crystal  space group  case  functional  result
VIr$_{2}$  C2/m  -  HSE06 hybrid DFT  formation energy -0.48 eV per atom
TaTi  P-6m2  m/n superlattice, m = 3, n = 3  vdW-DF-C09  volume 17.5 Å³ per atom